Simulation summary

Task: estimate the SevenNet-l3i5 (machine-learned potential) result for Ni2 Si4 Zr3 [C2/m].
Answer: incompressibility 159 GPa

Task: estimate the HSE06 hybrid DFT result for Al on the Ga site (Al_{Ga}) (4-fold site) in Ga3 Ir4 Ni1 Y2 [C222] (site fraction 1/9).
Answer: density of states within about 0.4 eV of the Fermi energy 0.425 states/eV per atom

Task: estimate the HSE06 hybrid DFT result for P on the Ge site (P_{Ge}) (site 3 of 6) in Ge3 Si1 Sn2 [P1] (site fraction 1/12).
Answer: calculated ε(lowest unoccupied) − ε(highest occupied) 0.000 eV

Task: estimate the HSEsol result for Ge3 S1 Se1 Sn1 Te2 [P1].
Answer: calculated electronic band gap 0.28 eV

Q: What does HSE06 hybrid DFT give for a neutral vacancy on the Te sublattice (V_{Te}) in Ag2 Hg1 S3 Sn1 Te1 [Cm] (32-atom supercell)?
A: The calculated width of the largest electronic gap close to E_F is 0.810 eV and the calculated ε(lowest unoccupied) − ε(highest occupied) is 0.810 eV.

Q: What does rVV10 give for a neutral Au vacancy in AgAuS [P21/m] (36-atom cell)?
A: The largest displacement magnitude among host-lattice atoms is 0.311 Å.

Q: What does GGA-PBEsol give for Al3BAs3P [Cm]?
A: The average volume per atom is 19.8 Å³ per atom.

Task: estimate the r2SCAN meta-GGA result for Cu on the In site (Cu_{In}) (site 3 of 3) in In7 Te10 [R32] (site fraction 1/14).
Answer: substitutional energy 1.29 eV

Task: estimate the r2SCAN meta-GGA result for a neutral Au interstitial in ScAuO3 [Cmmm] (30-atom cell).
Answer: total spin moment per cell 1 μ_B and largest local magnetic moment (spin contribution) 0.243 μ_B

Task: estimate the GGA-PBEsol result for a (100) slab of ordered PtGe0.5Si0.5 [Pmma] (4.9 Å thin film) (remark: doubtful: the k-mesh, or the interpolation on it, may be too coarse).
Answer: workfunction 5.01 eV

Task: estimate the PET-OMAD-S+D3(BJ) (machine-learned potential) result for Hg3Se2Te [Cc].
Answer: average volume per atom 29.6 Å³ per atom

Task: estimate the TM result for vanadium on a lattice site in fcc copper (with 3.7% vanadium) (remark: doubtful: the cell isn't fully relaxed).
Answer: density of states within about 0.4 eV of the Fermi energy 0.403 states/eV per atom, electron spin polarization in an energy window around E_F 16.32 %, total spin moment per cell 2.336 μ_B and largest local magnetic moment (spin contribution) 1.755 μ_B

Task: estimate the HSE12 result for a freestanding sheet of Br2 Hf1 S2 [C2/m] (1L nanosheet).
Answer: calculated electronic band gap 3.07 eV

Task: estimate the HSE06 hybrid DFT result for a (010) slab of Au1 Ba1 Sc1 Se3 [P21/m] (8.1 Å thin film).
Answer: electron affinity (EA) 2.82 eV

Task: estimate the r2SCAN meta-GGA result for a neutral Au antisite on the Cu site (Au_{Cu}) in Au4 Cu1 [C2/m] (Au-rich environment, 30 atoms per supercell).
Answer: E_f 0.14 eV

Q: What does HSE12 give for a (11-20) slab of F3 Na1 [R-3m] (7.4 Å thin film)?
A: The electron affinity (EA) is 4.93 eV.

Q: What does HSE06 hybrid DFT give for a (10-10) slab of Hf2 Zr7 [P-62m] (7.5 Å thin film) (remark: doubtful: it includes the strain energy of another functional's geometry)?
A: The γ_surf is 1.92 J/m².

Q: What does HSE06 hybrid DFT give for a neutral W antisite on the Mo site (W_{Mo}) (site 2 of 2) in Mo2 Nb1 Se8 W1 [Cm] (24-atom supercell)?
A: The density of states within about 0.4 eV of the Fermi energy is 0.235 states/eV per atom.

Task: estimate the SCAN result for Cu on the Al site (Cu_{Al}) in AlB2 (aluminium diboride) [P6/mmm] (site fraction 1/8) (remark: doubtful: it includes the strain energy of another functional's geometry).
Answer: substitutional energy 0.53 eV

Task: estimate the mBJ result for Cr1 La2 O6 Zn1 [R-3].
Answer: largest local magnetic moment (spin contribution) 1.875 μ_B

Task: estimate the r2SCAN meta-GGA result for Pd on the Co site (Pd_{Co}) (site 2 of 2) in Co4 Ni15 Pt1 [P4/mmm] (with 12.5% palladium).
Answer: a 3.561 Å, c lattice constant 17.34 Å, mean dopant–neighbour distance over the 12 closest atoms 2.533 Å and volumetric strain based on volume per atom 1.046 %

Task: estimate the r2SCAN meta-GGA result for a neutral vacancy on the Ga sublattice (V_{Ga}) (site 2 of 2) in ordered Ga0.5Al0.5P [Pmm2] (48-atom supercell).
Answer: total spin moment per cell 3 μ_B and largest local magnetic moment (spin contribution) 0.368 μ_B

Task: estimate the OFR2 result for a neutral Sr vacancy (site 1 of 2) in Sr5Cu2O8 [I4/mmm] (45-atom cell) (remark: doubtful: the moment doesn't fit the electron count, so bands are partly filled on this k-mesh).
Answer: total spin moment per cell 1.812 μ_B and largest local magnetic moment (spin contribution) 0.089 μ_B

Q: What does HSE06 hybrid DFT give for a film with its surfaces parallel to the (110) planes of Cu2 Pd1 Sc2 (film thickness ~12 Å, plane indexed on the ordered lattice, Ni replacing the outermost Cu atoms)?
A: The workfunction is 3.45 eV.

Q: What does mBEEF give for Hf3 Ni2 Zn9 [Immm]?
A: The density of states within about 0.4 eV of the Fermi energy is 0.461 states/eV per atom.

Task: estimate the r2SCAN meta-GGA result for Nb on the Hf site (Nb_{Hf}) in Al3 Hf2 Ni1 [R-3m] (site fraction 1/8).
Answer: a 5.195 Å, c lattice constant 12.23 Å, mean dopant–neighbour distance over the 16 closest atoms 3.027 Å and volumetric strain based on volume per atom -0.953 %

Q: What does r2SCAN meta-GGA give for Zn substituting for Al (next to 11 Al, 2 Cu, 1 Ir and 1 Ru) in RuIrCu2Al8 [C222] (1 in 24)?
A: The a is 5.034 Å, the unit cell dimension b is 8.404 Å, the c lattice constant is 8.567 Å, the mean dopant–neighbour distance over the 15 closest atoms is 2.964 Å and the volumetric strain based on volume per atom is 0.124 %.

Q: What does r2SCAN meta-GGA give for Ag1 Al2 Cu4 [I4/mmm]?
A: The density of states within about 0.2 eV of the Fermi energy is 0.241 states/eV per atom.

Task: estimate the GGA-PBEsol result for a (110) slab of Al1 Fe2 Si1 [P4/mmm] (11.8 Å thin film).
Answer: workfunction 4.88 eV

Task: estimate the HSE06 hybrid DFT result for ordered In0.75Al0.25N [Pmn21].
Answer: calculated width of the largest electronic gap close to E_F 1.342 eV and calculated ε(lowest unoccupied) − ε(highest occupied) 1.342 eV

Task: estimate the GGA-PBEsol result for I6 K1 Rb2 Tl3 [C2/m] (remark: doubtful: it relaxed to a cell whose proportions differ from the given one's by over 8%).
Answer: enthalpy of formation -1.18 eV/atom

Q: What does MS1 give for BiSb3Se6 [P21/m]?
A: The effective mass of electrons is 0.19 m0.